## Fe3V3O10 (P1, no. 1)
r2SCAN+U results
net magnetic moment: 0.00 μB per atom

## RuP4 (C2/c)
DFT-r2SCAN results
density: 4.80 g/cm³
energy above competing phases: 45 meV/atom
cohesive energy: 4.45 eV/atom
experiment: RuP4 (r (CdP4 type), P21/c): density 4.86 g/cm³ (298 K, X-ray density)